Simulation summary

HSE06 + a hydrogenic model with r²SCAN's band mass gives a Nb(Ti) center in cubic strontium titanate (remark: less sure for a partly filled d or f shell; the host's gap is unsure; this method missed its lab check) a (+1/0) level relative to the valence band maximum of 3.33 eV and a (+1/0) level's depth below the conduction band minimum of 0.00 eV.